DFT results

Compound & System & Functional & Remark & log10 k$_r$ (reverse reaction, k$_r$ in s⁻¹) at 400 °C \\
\hline
clean TiN(100) surface & reaction MoCl5 → MoCl4* + Cl* at a full inhibitor layer of pivalic acid (bound by tBuCOOH → C5H9O2* + ½ H2; 3.9 per nm²), less one molecule per cell,, supercell area 1.78 nm², p$_{gas}$ = 10 Pa & transition-state theory on r²SCAN+rVV10 & not checked against measurements; a product has no bond to the surface, and might desorb; each molecule is taken to wait as the bound ion; with estimated vibrations & 6.6 \\